We ran rev-vdW-DF2 on mercurous fluoride (HgF) [#225] and found that its N(E) within ~0.2 eV of EF is 0.460 states/eV per atom, its Fermi velocity averaged over the Fermi surface is 5.546 10⁵ m/s and its relative energy vs. the I4/mmm polymorph is 375.7 meV atom⁻¹. We ran DFT (PBEsol) on intermetallic ZrVW [#74] and found that its N(E) within ~0.2 eV of EF is 1.162 states/eV per atom.